First-principles data

diniobium pentoxide (Nb2O5) (Pbam), +1% uniaxial strain along [010] by r2SCAN -> lowest zone-center optical phonon frequency (negative if imaginary) 34.80 cm⁻¹, average ε_∞ 4.093, mean long-wavelength refractive index 2.023; vs experiment: unstrained Nb2O5 (B, C2/c): refractive index 2.64 (at 632.8 nm)